Simulation summary

hcp Mg, uniaxial strain ε = -3.6% along [11-20] | GGA-PBEsol | phonon-limited resistivity at 300 K 3.7 μΩ cm; vs measured: unstrained Mg (HCP, P63/mmc): resistivity = 4.5 μΩ cm (298 K)
ZnTa3 in No. 223 | GGA-PBEsol (remark: doubtful) | phonon-limited resistivity at 300 K 134.1 μΩ cm
AgNiY in No. 63 | GGA-PBEsol | phonon-limited resistivity at 300 K 24.3 μΩ cm